First-principles data

When SrZnB2O5 (space group C2, No. 5) is calculated with py-sc-fermi, on r²SCAN's energies with HSE06's band edges (remark: or less), the log10 of the free holes per cm³ at 700 K is 4.9.

When Pd2Sc2O7 (space group Fd-3m, No. 227) (without spin polarization) is calculated with HSE06 hybrid DFT, the calculated least direct gap is 3.24 eV and the density is 5.92 g/cm³.

When GeSe2 (space group Fdd2) is calculated with TASK, the calculated excess of the least direct gap over the band gap in TASK is 0.09 eV.

When Zr4O(11-23) (space group R-3, No. 148) is calculated with GGA-PBEsol, the surface energy is 1.94 J/m2.

When ZrNbN2 (space group P4/mmm, No. 123) is calculated with r2SCAN meta-GGA, the bulk modulus is 290 GPa.

When Ca6ZrO8 (space group Fm-3m, No. 225) is calculated with HSE06 hybrid DFT, the calculated band gap is 5.78 eV.

When Sc2NiIn2Sn4 (space group Cmmm, No. 65) is calculated with r²SCAN+rVV10, the net moment is 0.00 μB/atom.

We ran GGA-PBEsol on Hf2CN (space group R-3m, No. 166) (rich: N) and found that its surface energy of the lowest termination of the easiest face at the N-rich limit is 1.82 J/m² and its work function of the lowest termination of the easiest face at the N-rich limit is 2.91 eV.

When NiIr3O6 (space group P2/m, No. 10) is calculated with r2SCAN meta-GGA, the net moment is 0.16 μB/atom.

When Mg2ZnO3 (space group Cmc21, No. 36) is calculated with r²SCAN+rVV10, the shear modulus is 46 GPa and the Young's modulus is 124 GPa.

When Y3BiS6 (space group P21, No. 4) is calculated with r2SCAN meta-GGA, the energy of formation is -1.89 eV/atom.

We ran r²SCAN+rVV10 on ZrNiAl-type LaPtSn(10-10) and found that its surface energy is 1.31 J/m2.

We ran r2SCAN meta-GGA on Bi3InTa12O36(110) (space group Cm, No. 8) and found that its surface energy is 1.13 J/m2.

We ran r2SCAN meta-GGA on Y2Pd5Ga5 (space group Pmmm) and found that its shear modulus is 49 GPa and its Young's modulus is 129 GPa.

When chalcopyrite CdSiAs2 (temperature: 300, doping: 18) is calculated with r²SCAN's bands with HSE06's correction to the gap (without spin-orbit coupling), the calculated band gap of the bands used, negative for an overlap is 1.43 eV.

We ran r2SCAN meta-GGA on Li2ZnSi (space group P63/mmc) and found that its net moment is 0.00 μB/atom.